ferroelectric SnPS3, neutral P-on-S antisite defect (P_{S}) (site 1 of 6), simulation box of 40 atoms / rVV10 (remark: doubtful: the moment doesn't fit the electron count, so bands are partly filled on this k-mesh) / total spin magnetic moment of the cell 0.743 Bohr magnetons / largest atomic spin magnetic moment 0.119 Bohr magnetons
TiSi (Cmmm), (010) surface, 8.3 Å film / GGA-PBE (remark: doubtful: it includes the strain energy of another functional's geometry) / surface energy γ 1.24 J/m²
Zr2Co2PSb (R3m), neutral missing Sb atom (v_{Sb}), simulation box of 24 atoms / GGA-PBE / mean outward relaxation of the nearest neighbours around the defect 0.058 Å / greatest distance moved by any host atom 0.069 Å
Fe3Sn(0001) surface (P63/mmc), 4.3 Å thick film / WC / calculated bandgap energy 0.00 eV
hexagonal lanthanum(III) oxide (P-3m1), Y-on-La substitution (Y_{La}), 1 out of 12 / HSE / calculated width of the largest electronic gap close to EF 5.224 eV / calculated energy gap between occupied and unoccupied states 5.224 eV; vs measured: undoped La2O3 (hexagonal, P-3m1): band gap 5.8 eV
Co (cobalt) (Fm-3m), (110) slab, 6.1 Å thick film / GGA-PBE / density of electronic states g(E) within roughly 0.2 eV on either side of the Fermi level 1.189 states/eV per atom / spin polarization near EF -75.20 % / largest atomic spin magnetic moment 1.825 Bohr magnetons
Mg4GeSnO8 (P3m1), Ag-on-Mg substitution (Ag_{Mg}) (site 2 of 2), 1 out of 8 / PBEsol+D3(BJ) / calculated width of the largest electronic gap close to EF 0.819 eV / calculated energy gap between occupied and unoccupied states 0.000 eV
SiGe (Pm), neutral Ge interstitial (Ge_{i}), simulation box of 32 atoms / GGA-PBE / greatest distance moved by any host atom 0.153 Å
Co4GeSi3 (R3), As-on-Ge substitution (As_{Ge}), 1 out of 4 / GGA-PBE / lattice parameter a 6.330 Å / length of lattice vector c 7.796 Å / average distance from the impurity site to the 13 nearest atoms 2.590 Å / atomic volume change ΔΩ/Ω0 0.138 %
hcp zinc(10-10) surface, 13.7 Å thick film / GGA-PBE / density of electronic states g(E) within roughly 0.4 eV on either side of the Fermi level 0.283 states/eV per atom
TaMoN2(10-10) surface (P-3m1), 4.9 Å thick film / LDA (remark: doubtful) / density of electronic states g(E) within roughly 0.2 eV on either side of the Fermi level 0.381 states/eV per atom
BaPtP (P213), K substituting for Ba, 1 in 8 / r²SCAN / lattice parameter a 6.555 Å / average distance from the impurity site to the 20 nearest atoms 3.669 Å / atomic volume change ΔΩ/Ω0 -0.587 %
CdZnS2(10-10) surface (P63mc), 6.9 Å thick film / HSE / ionization energy 6.41 eV
Mg2Cd2HgS5 (R3m) / PET-MAD-S 1.6 (machine-learned potential) / minimum optical phonon frequency ω_min at the Γ point (imaginary modes negative) 23.89 1/cm
Si4SnGe3 (P-43m) / PET-OMAD-S (machine-learned potential) / ΔHf 0.07 eV atom⁻¹
PtSeS (P3m1) / LDA (VWN) / density of electronic states g(E) within roughly 0.4 eV on either side of the Fermi level 0.162 states/eV per atom
TaVN2 (P3), neutral missing vanadium atom (Va_{V}) (site 3 of 3), simulation box of 36 atoms / r²SCAN / mean outward relaxation of the nearest neighbours around the defect 0.094 Å / greatest distance moved by any host atom 0.110 Å
BaSrCu4O4 (I-4m2) / GGA-PBE / highest phonon frequency at q = 0 for the cell used in the calculation 569.8 1/cm / mixing energy relative to SrCu2O2 and BaCu2O2 in the I41/amd structure 6.640 meV/atom
Hg3Bi2S2Cl8 (C2/m) / rVV10 / modulus of rigidity (Hill average) 10.40 GPa / aggregate Young's modulus Y (VRH) 28.11 GPa / Poisson's ratio νH in the Hill approximation 0.351
TiSnS3Se (P3m1), neutral O interstitial, 24-atom cell / HSE / calculated width of the largest electronic gap close to EF 0.982 eV / calculated energy gap between occupied and unoccupied states 0.982 eV
CdSb (cadmium antimonide) (Pbca), (010) slab, 12.2 Å thick film / vdW-DF-cx / surface energy γ 0.49 J/m²
Mg2SnZn3S3Se3(10-10) surface (P31m), 6.0 Å thick film / LDA / ionization energy 5.05 eV
rocksalt tantalum monocarbide(110) surface (Fm-3m), 9.4 Å thick film / r2SCAN+rVV10 / work function φ 4.01 eV; vs measured: TaC (Fm-3m): work function 3.93 eV (298 K)
Hf3ZrS8 (P-3m1) / revPBE (remark: doubtful: it includes the strain energy of another functional's geometry) / ΔHf -1.48 eV atom⁻¹
WMoS2Se2 (P-6m2), neutral Mo-on-S antisite defect (Mo_{S}), 24-site supercell, all Δμ = 0 relative to the elemental phases / rev-vdW-DF2 / formation enthalpy 5.44 eV
phase III anhydrous sodium sulfate, neutral missing Na atom (v_{Na}) (6-fold site), simulation box of 28 atoms / GGA-PBEsol / mean outward relaxation of the nearest neighbours around the defect 0.073 Å / greatest distance moved by any host atom 0.500 Å
BiSb3S3Te3 (Cm), sheet, 1-layer / PBEsol+D3 / calculated bandgap energy 0.59 eV
HfTa3O8 (C2/m) / LAK (remark: doubtful: it includes the strain energy of another functional's geometry) / ΔHf -3.08 eV atom⁻¹
orthorhombic YMO(100) surface, 8.4 Å thick film / GGA-PBEsol / magnetic moment 0.80 μB/atom
Pb4TeSSe2(110) surface (P4mm), 15.4 Å thick film / GGA-PBEsol / surface energy γ 0.22 J/m²
GeSi2C2Sn (P3m1), B-on-C substitution (B_{C}) (next to 3 Si and 1 Sn), 1 out of 8 / LDA / density of electronic states g(E) within roughly 0.4 eV on either side of the Fermi level 0.089 states/eV per atom
TiCrTe4 (C2/m) / rev-vdW-DF2 / mean atomic volume 26.0 Å3/atom